1. Si-doped Σ9 (114)[11̄0] symmetric tilt grain boundary in bcc W, solute at the most compressed W site of the GB, 1 atom per 0.85 nm²: r²SCAN (remark: this method missed its lab check) segregation energy from a substitutional site in bulk W (negative if bound) -1.72 eV